Calculated properties

compound & symmetry & system & theory & remark & formation energy relative to the most stable Cl site in the extreme Ni-rich limit, where a native defect has zero formation energy [eV] & formation energy relative to the most stable Cl site in the extreme Al-rich limit, where a native defect has zero formation energy [eV] & defect formation energy relative to the lowest-energy Cl site, with chemical potentials halfway between their extremes [eV] \\
\hline
orthorhombic Ni₅Al₃ & No. 65 & point defect Clᵢ, a < b setting & RPBE & not checked against measurements; a host atom left its site as it relaxed; may not be converged with the cell's size & 2.10 & 1.90 & 1.83 \\